Calculated properties

According to DFT (r2SCAN), C_Cd^{0} in CdCoC2O6 in R-3 (40-atom supercell, referenced to the pure elements) has an energy of formation of 7.46 eV.
According to r2SCAN+D3(BJ), Ga_In^{0} (next to 2 As and 2 Sb) in In2Ga3AsSb4 in Imm2 (30-atom supercell, referenced to the pure elements) has an energy of formation of 0.00 eV.
According to BEEF-vdW, W_Te^{0} (next to 2 Mo and 1 W) in WMo3Se6Te2 in Pm (24-atom supercell, referenced to the pure elements) (remark: doubtful: it includes the strain energy of another functional's geometry) has an energy of formation of 4.61 eV.
According to PET-MAD-S 1.6 (machine-learned potential), V_In^{0} in Sr2In2Bi2As in C2/m (28-atom supercell, referenced to the pure elements) has an energy of formation of 0.70 eV.
According to vdW-DF2, V_Ni^{0} (next to 4 Ni and 6 Si) in PdNi7Ge2Si6 in Pm (32-atom supercell, referenced to the pure elements) (remark: doubtful: it includes the strain energy of another functional's geometry) has an energy of formation of 1.36 eV.
According to DFT (PBEsol), a neutral Al vacancy (next to 5 Al, 1 Cu and 4 Pt) in Pt2CuAl3 in P-4m2 (24-atom cell, from the pure elements) has an energy of formation of 2.68 eV.
At the rev-vdW-DF2 level, Rh_Ta^{0} in TaRu2Rh in P4/mmm (32-atom supercell, referenced to the pure elements) (remark: doubtful: it includes the strain energy of another functional's geometry) shows an energy of formation of 1.89 eV.
At the DFT (PBEsol) level, a neutral Pd-on-Ge antisite in Sr2Pd3Ge in R-3m (24-atom cell, from the pure elements) shows an energy of formation of 0.14 eV.
According to hybrid DFT (HSE06), B_i^{0} in YZr3Al8 in R3m (36-atom supercell, referenced to the pure elements) (remark: doubtful: it includes the strain energy of another functional's geometry) has an energy of formation of 2.04 eV.
At the DFT (PBEsol) level, Ag_Ti^{0} in MgAg2TiSe4 in I-4 (32-atom supercell, referenced to the pure elements) shows an energy of formation of 4.32 eV.
At the DFT (PBEsol) level, V_In^{0} (site 3 of 3) in ordered InAs0.4Sb0.6 in C2/m (30-atom supercell, referenced to the pure elements) shows an energy of formation of 0.66 eV.
At the r2SCAN+D3(BJ)-ATM level, O_i^{0} in Rh2CuAgAl8 in P-1 (24-atom supercell, referenced to the pure elements) (remark: doubtful: it includes the strain energy of another functional's geometry) shows an energy of formation of -3.12 eV.
According to hybrid DFT (HSE06), a neutral H interstitial in In6Ga in C2/m (28-atom cell, In-rich) (remark: doubtful: it includes the strain energy of another functional's geometry) has an energy of formation of 0.83 eV.
At the r2SCAN+rVV10 level, Ge_Ni^{0} in LaNiRuGe2 in I-4m2 (25-atom supercell, referenced to the pure elements) shows an energy of formation of 1.63 eV.
At the MS0 level, Li_i^{0} in Ba4PbSn3O12 in Im-3m (40-atom supercell, referenced to the pure elements) (remark: doubtful: it includes the strain energy of another functional's geometry) shows an energy of formation of -0.31 eV.
At the DFT (r2SCAN) level, V_Nb^{0} (site 3 of 5) in Nb12InSb3 in Pmmm (32-atom supercell, referenced to the pure elements) shows an energy of formation of 2.18 eV.